IrGe4 [P3121] by N12 => density of states within about 0.4 eV of the Fermi energy 0.248 states/eV per atom
trigonal Hf4WSe8Te2 [P3m1, #156] by TM => density of states within about 0.4 eV of the Fermi energy 0.299 states/eV per atom
orthorhombic Hf-Ru compound Hf11Ru [Immm, #71], (010) in-plane biaxial strain of -1.2% by PBEsol => density of states within about 0.4 eV of the Fermi energy 1.046 states/eV per atom, strain-induced change in total energy 1.819 meV atom⁻¹, average in-plane stress (tensile positive) -1.168 GPa
tetragonal Mn-Ru-Pb compound MnRu4Pb3 [I4/mmm, #139], (001) in-plane biaxial strain of +0.8% by PBEsol => density of states within about 0.4 eV of the Fermi energy 0.651 states/eV per atom, largest on-site spin moment 3.491 μ_B, strain-induced change in total energy 1.741 meV atom⁻¹, average in-plane stress (tensile positive) 2.115 GPa
monoclinic vanadium(III) bromide [C2/m, #12], collinear AFM, moments changing sign from one (100) plane to the next by SOGGA11 => density of states within about 0.4 eV of the Fermi energy 0.950 states/eV per atom, largest on-site spin moment 1.800 μ_B
Pd3TaTeSe7 [Pm], -2.4% uniaxial strain along [001] by HSE06+D3(BJ) => density of states within about 0.4 eV of the Fermi energy 0.300 states/eV per atom, strain-induced change in total energy 3.010 meV atom⁻¹, uniaxial stress (tension positive) -1.919 GPa
orthorhombic Ti-Mo-Fe compound Ti5MoFe6 [Immm, #71], +3.6% uniaxial deformation along [100] by MVS (remark: doubtful) => density of states within about 0.4 eV of the Fermi energy 0.781 states/eV per atom, spin polarization near EF 10.57 %, largest on-site spin moment 2.025 μ_B
MoW5Ir4Ni2 [Cm], +1.2% biaxial strain in the (001) plane by SOGGA => density of states within about 0.4 eV of the Fermi energy 0.769 states/eV per atom
Mg3AlB8 [P6/mmm] by PBEsol => density of states within about 0.4 eV of the Fermi energy 0.189 states/eV per atom
SiTe2 [Pa-3] by HISS => density of states within about 0.4 eV of the Fermi energy 0.462 states/eV per atom
rhombohedral In2Pb3S3Te3 [R3m, #160] by rVV10 => density of states within about 0.4 eV of the Fermi energy 0.352 states/eV per atom
monoclinic Ni2AgS4 (nickel silver sulfide) [P2/m, #10] by rMS-RPBEl => density of states within about 0.4 eV of the Fermi energy 0.323 states/eV per atom
NiIrGe2 [P21/c], -2.25% biaxial strain in the (001) plane by r2SCAN => density of states within about 0.4 eV of the Fermi energy 0.303 states/eV per atom, strain-induced change in total energy 11.73 meV atom⁻¹, average in-plane stress (tensile positive) -5.810 GPa
Sc8Au6InGa [C2/m] by r2SCAN => density of states within about 0.4 eV of the Fermi energy 0.709 states/eV per atom
tetragonal Ti-Ag-Au-Ga compound Ti8AgAuGa6 [I4/mmm, #139] by PBEsol => density of states within about 0.4 eV of the Fermi energy 0.809 states/eV per atom
orthorhombic Ag-Ru-Al-In compound AgRu2Al3In [Amm2, #38], (001) in-plane biaxial strain of +2.4% by r2SCAN => density of states within about 0.4 eV of the Fermi energy 0.387 states/eV per atom, strain-induced change in total energy 9.623 meV atom⁻¹, average in-plane stress (tensile positive) 4.312 GPa
orthorhombic PdGe2 (palladium germanide) [Cmce, #64], +1.5% uniaxial deformation along [001] by r2SCAN => density of states within about 0.4 eV of the Fermi energy 0.341 states/eV per atom, strain-induced change in total energy 1.601 meV atom⁻¹, uniaxial stress (tension positive) 1.863 GPa
FePt3Ni2 [P1], P1 order by r2SCAN-L => density of states within about 0.4 eV of the Fermi energy 0.926 states/eV per atom, spin polarization near EF -50.85 %, largest on-site spin moment 3.144 μ_B
orthorhombic Fe2CoNiGe8 (iron cobalt nickel germanide) [Immm, #71], (010) in-plane biaxial strain of -0.8% by r2SCAN => density of states within about 0.4 eV of the Fermi energy 0.266 states/eV per atom, spin polarization near EF 37.41 %, largest on-site spin moment 0.983 μ_B
Mn2Zn5Ga [Pbam] by BLYP => density of states within about 0.4 eV of the Fermi energy 0.469 states/eV per atom, spin polarization near EF -18.79 %, largest on-site spin moment 2.910 μ_B
rhombohedral Ga7N2As3Sb2 [R3m, #160], at a pressure of 2 GPa by HSE06 => density of states within about 0.4 eV of the Fermi energy 0.089 states/eV per atom
orthorhombic Fe-Pt compound FePt5 [Cmmm, #65], FM by N12 => density of states within about 0.4 eV of the Fermi energy 1.042 states/eV per atom, spin polarization near EF -25.53 %, largest on-site spin moment 3.050 μ_B
tetragonal Ti-Al compound TiAl2 [I4_1/amd, #141], (001) in-plane biaxial strain of +1.5% by rMS-RPBEl => density of states within about 0.4 eV of the Fermi energy 0.439 states/eV per atom
tetragonal Ti-Co-Cu-Rh compound Ti2Co4CuRh [P4/mmm, #123], at a pressure of 10 GPa by PBEsol => density of states within about 0.4 eV of the Fermi energy 1.005 states/eV per atom, spin polarization near EF -17.11 %, largest on-site spin moment 0.560 μ_B
tetragonal Ni-Pd-Cu-In compound Ni2PdCuIn8 [P422, #89] by rVV10 => density of states within about 0.4 eV of the Fermi energy 0.459 states/eV per atom
cubic silicon [Pm-3m, #221], relaxed from Pm-3m by LDA => density of states within about 0.4 eV of the Fermi energy 0.428 states/eV per atom
triclinic Co-Cu-Ni-Al compound Co2Cu2NiAl5 [P-1, #2] by SOGGA => density of states within about 0.4 eV of the Fermi energy 0.453 states/eV per atom
orthorhombic Ni-Au compound NiAu2 [Cmcm, #63] by PBEsol (remark: doubtful: it relaxed to a cell whose proportions differ from the given one's by over 8%) => density of states within about 0.4 eV of the Fermi energy 1.096 states/eV per atom, highest zone-center phonon frequency of the computed cell 193.7 cm-1
hexagonal UPt4B (uranium platinum boride) [P6/mmm, #191], (11-20) in-plane biaxial strain of +1% by PBEsol+SOC => density of states within about 0.4 eV of the Fermi energy 1.216 states/eV per atom, largest on-site spin moment 1.760 μ_B, largest single-atom μ_orb (magnitude) 3.074 μ_B
tetragonal Mg-Ir-Ag-In compound MgIrAgIn [P-42m, #111] by vdW-DF-cx => density of states within about 0.4 eV of the Fermi energy 0.358 states/eV per atom
orthorhombic Ba-Ca-Zn compound BaCa2Zn11 [Immm, #71], under +1.12% shear between [001] and [100] by HSE06 => density of states within about 0.4 eV of the Fermi energy 0.301 states/eV per atom, strain-induced change in total energy 0.168 meV atom⁻¹, shear component of the stress tensor 0.245 GPa
Ta4Al2CN [P-31m] by OFR2 => density of states within about 0.4 eV of the Fermi energy 0.356 states/eV per atom